DFT results

formula; symmetry; theory; result; measured
Au5Cd; #189; r²SCAN; "volumetric mass density 17.00 g cm⁻³; energy above the lowest-energy combination of other phases 3 meV atom⁻¹; cohesive energy of the solid 3.13 eV atom⁻¹; electronic DOS g(E_F) 0.26 per eV per atom"; -
YbAg3; Pmmn; PBE; "volumetric mass density 9.88 g cm⁻³; energy above the lowest-energy combination of other phases 28 meV atom⁻¹; cohesive energy of the solid 2.55 eV atom⁻¹; electronic DOS g(E_F) 0.74 per eV per atom"; -
Tc2C; P-31m; r²SCAN; "volumetric mass density 9.86 g cm⁻³; energy above the lowest-energy combination of other phases 172 meV atom⁻¹; cohesive energy of the solid 6.62 eV atom⁻¹; electronic DOS g(E_F) 0.80 per eV per atom"; -
rutile-type rhenium(IV) oxide; -; r²SCAN; "volumetric mass density 11.18 g cm⁻³; energy above the lowest-energy combination of other phases 145 meV atom⁻¹; cohesive energy of the solid 5.91 eV atom⁻¹; electronic DOS g(E_F) 0.39 per eV per atom"; ReO2 (orthorhombic, Pbcn): density = 11.4 g/cm³ (high-temperature form)
Ba2TiWS6; #164; r2SCAN+rVV10; "volumetric mass density 5.17 g cm⁻³; energy above the lowest-energy combination of other phases 90 meV atom⁻¹; cohesive energy of the solid 5.30 eV atom⁻¹; electronic DOS g(E_F) 0.35 per eV per atom"; -
inverse perovskite Ce3InN; -; r²SCAN; "volumetric mass density 7.33 g cm⁻³; energy above the lowest-energy combination of other phases -79 meV atom⁻¹; cohesive energy of the solid 4.83 eV atom⁻¹; electronic DOS g(E_F) 0.85 per eV per atom"; -
CdInAsS; #160; r2SCAN+rVV10; "volumetric mass density 5.21 g cm⁻³; energy above the lowest-energy combination of other phases 20 meV atom⁻¹; cohesive energy of the solid 3.08 eV atom⁻¹"; -
IrSbAs; P21/c; r²SCAN; "volumetric mass density 10.81 g cm⁻³; energy above the lowest-energy combination of other phases -30 meV atom⁻¹; cohesive energy of the solid 4.70 eV atom⁻¹"; density = 11.04 g/cm³ (arsenopyrite, 298 K)
V2Pd; #129; PBEsol; "volumetric mass density 8.54 g cm⁻³; electronic DOS g(E_F) 0.85 per eV per atom"; -
BiZrCl6; #87; r2SCAN+D4; "volumetric mass density 3.72 g cm⁻³; energy above the lowest-energy combination of other phases 70 meV atom⁻¹"; -
Ba6N3ClF2; #164; r2SCAN+rVV10; "volumetric mass density 5.41 g cm⁻³; energy above the lowest-energy combination of other phases 2 meV atom⁻¹; cohesive energy of the solid 4.47 eV atom⁻¹"; -
K2Pb2As4S9; P1; r2SCAN+rVV10; "volumetric mass density 3.94 g cm⁻³; energy above the lowest-energy combination of other phases 53 meV atom⁻¹; cohesive energy of the solid 3.36 eV atom⁻¹"; -
MgHg; #221; r²SCAN; "volumetric mass density 9.09 g cm⁻³; cohesive energy of the solid 1.31 eV atom⁻¹; electronic DOS g(E_F) 0.311 per eV per atom"; -
Ti5Ru3; #229; r²SCAN; "volumetric mass density 7.53 g cm⁻³; energy above the lowest-energy combination of other phases 46 meV atom⁻¹; cohesive energy of the solid 5.88 eV atom⁻¹; electronic DOS g(E_F) 0.51 per eV per atom"; -
In4I3Cl; Pm; r2SCAN+rVV10; "volumetric mass density 5.30 g cm⁻³; cohesive energy of the solid 2.66 eV atom⁻¹"; -
Ca3Pt2AuAs3; #187; PBEsol; "volumetric mass density 8.10 g cm⁻³; electronic DOS g(E_F) 0.50 per eV per atom"; -